Computed values

According to r2SCAN, germanium telluride (#160) (polar rhombohedral structure, in shear on (10-11) along [-12-10], other stresses relaxed) has a strain normal to the plane (at 1.4% shear strain) of 0.0 %, a strain normal to the plane (at 2.4% shear strain) of 0.0 %, a strain normal to the plane (at 3% shear strain) of 0.1 %, a strain normal to the plane (at 3.5% shear strain) of 0.1 %, a strain normal to the plane (at 4.4% shear strain) of 0.1 % and a strain normal to the plane (at 5.2% shear strain) of 0.2 %.
According to r²SCAN+rVV10, a gain peak (mostly the O-H stretch of hydrogen-bonded OH bonded to Ta) in the infrared difference spectrum (after less before, reacting groups only, field normal to the surface, 20 cm-1 line width) of the step Ta-O-H* + HfCl4 → Ta-O-HfCl3* + HCl (earlier: TaCl5 binds at O-H and loses Cl as HCl, then H2O replaces the grafted group's Cl with OH, releasing HCl (four times)) on OH-terminated α-cristobalite SiO2(101) with 4.9 single Si-OH groups per nm² (1.6 nm² cell) (remark: not checked against measurements; the product may have lower forms) has an infrared intensity gained (per cell, as that of one line of the same height) of 100 km/mol.
At the r²SCAN+rVV10//rev-vdW-DF2 level, WF6* + Zn* -> WF5* + ZnF* on W (110) (remark: the same calculation in rev-vdW-DF2 missed its lab check; an adsorbed state has a lower form, perhaps behind a barrier; only an estimate, as no saddle converged; further bonds break past the saddle; the top lies below the separated reactants or products) shows an activation barrier from the separately adsorbed reactants of -0.04 eV.
According to r2SCAN, GaP (F-43m) (in shear on (111) along [-1-12], other stresses relaxed) has a strain normal to the plane (at 21% shear strain) of 1.6 %, a strain normal to the plane (at 24.5% shear strain) of 2.2 %, a strain normal to the plane (at 28% shear strain) of 2.9 %, a strain normal to the plane (at 30.2% shear strain) of 3.3 %, a strain normal to the plane (at 31.5% shear strain) of 3.5 % and a strain normal to the plane (at 33.2% shear strain) of 3.9 %.